Computed values

According to PET-OMAD-S (machine-learned potential), MgCdZn2Te4 in No. 156 (1 + 1 superlattice) has an elastic stiffness coefficient c44 of 13.84 GPa.
According to PBE, Hf4H7O in No. 215 has a crystallographic density Dx of 11.13 g/cm3, a nearest-neighbor distance averaged over all atoms of 2.068 angstrom, an a-axis lattice constant of 4.791 angstrom and a mean separation ⟨d⟩ between hafnium and its 8 closest neighbors of 2.075 angstrom.